{"formula": "FePt6Cd", "sg": "P4/mmm", "xc": "SevenNet-l3i5 (machine-learned potential)", "E_form [eV atom⁻¹]": -0.21}